Calculated properties

TASK gives interstitial Si near the interface of SiO2 on Si3N4 (2.3 Å into the amorphous Si3N4 from interface 1, bonded to 2 N at charge +2, bonded to 1 N + 3 Si at charge -2) (remark: one site in one model; includes a wider rearrangement of the stack; the defect moves or rebonds away from this site; not converged with the cell's size; the same calculation in HSE06 missed its lab check) an E(-1/-2) − EV, with EV of amorphous Si₃N₄ of 3.09 eV.